Task: estimate the r²SCANh result for K3Mn2H2Cl5 (Immm).
Answer: theoretical band gap 4.06 eV

Q: What does r2SCAN meta-GGA give for HfNi4Cu (P63mc) (remark: the magnetic order is undecided)?
A: The magnetic moment is 0.15 μB per atom.

Q: What does r2SCAN meta-GGA give for strontium metatantalate (Pnma)?
A: The bulk modulus is 137 GPa.

Task: estimate the G0W0@r²SCAN (with r²SCAN's spin-orbit coupling added) result for HgZn4BeTe6 (P-421m).
Answer: theoretical least direct gap by G0W0 with spin-orbit coupling 2.02 eV and theoretical excess of the least direct gap over the band gap by G0W0 with spin-orbit coupling 0.00 eV

Q: What does the study of a defect (r²SCAN+rVV10, against HSE06's band edges) give for interstitial H in Be3CdPo4 (I-42m)?
A: The defect's formation energy in mid-gap, under the growth that favours it is 1.22 eV.

Task: estimate the r2SCAN meta-GGA result for a (103)-oriented Hf2ZrC3 surface (Immm) (remark: on (103)).
Answer: barrier to splitting gaseous NH3 in r2SCAN 0.00 eV

Q: What does r²SCAN+rVV10 give for Cs5Ba4Nb4O16 (Cmcm)?
A: The magnetic moment is 0.00 μB per atom.

Q: What does r2SCAN meta-GGA give for Mn3Al2B4 (Immm)?
A: The magnetic moment is 0.00 μB per atom.

Q: What does r²SCAN+rVV10 give for the (111) surface of NbTe2I2 (C2/m)?
A: The surface energy is 0.20 J/m².

Q: What does r²SCAN+U+rVV10 give for Mn(OH)F (P-3m1) (remark: the magnetic order is undecided)?
A: The magnetic moment is 0.00 μB per atom.

Task: estimate the DFT (PBEsol) result for LaY35UMo5O72 (P1).
Answer: density 5.57 g/cm³ and energy above competing phases 17 meV/atom

Q: What does r2SCAN meta-GGA give for Ta2NbSnC2 (P63/mmc)?
A: The density is 11.71 g/cm³, the cohesive energy is 7.23 eV/atom and the states at Fermi level is 0.412 per eV per atom.

Q: What does HSE06 hybrid DFT give for Tl4SrTe3 (I4/mcm)?
A: The theoretical band gap is 0.60 eV.

Task: estimate the r2SCAN meta-GGA result for LaBiO4 (P21).
Answer: energy of a vacancy of O in a face -0.18 eV

Task: estimate the r2SCAN meta-GGA result for BaRu2B2 (I4/mmm) (face: (0 0 1)).
Answer: share of the equilibrium shape on {001} 40 %

Q: What does r2SCAN meta-GGA give for Hf3GeSi5 (F222)?
A: The magnetic moment is 0.00 μB per atom.